First-principles data

r²SCAN gives Sc2AgGa3 in Pmm2 a ΔHf of -0.55 eV/atom.
r²SCAN predicts that TaFe4Ni in F-43m has a ΔHf of 0.02 eV/atom.